Computed values

| Formula | Space group | System | measured | Theory | Calculated band gap [eV] |
|---|---|---|---|---|---|
| zirconium dioxide (ZrO2) | P4_2/nmc, #137 | (001) in-plane biaxial strain of +1% | unstrained ZrO2 (tetragonal, P42/nmc): band gap = 5.8 eV | HSE06@PBE | 5.9 |
| BaSnTi2O6 | P4/mmm, #123 | - | - | PBE0 | 3.2 |
| Ge2As2Te5 | P-3m1 | +2.4% biaxial strain in the (0001) plane, other dimensions held | - | DFT (LDA) | 0.2 |
| MgZnSSe | P3m1, #156 | - | - | HSE06@PBE | 3.0 |
| Mg4ZrN4 | P-43m, #215 | (001) in-plane biaxial strain of +1% | - | TPSS | 2.3 |
| ZrTa3N4 | R-3m, #166 | under an applied pressure of 2 GPa | - | DFT-PBEsol | 0.0 |
| titanium orthosilicate (TiSiO4) | P2, #3 | under uniaxial strain of -2.4% in the [010] direction | - | DFT-HSE06 | 5.3 |
| Zn2PCl | P3m1, #156 | - | - | HSEsol | 0.3 |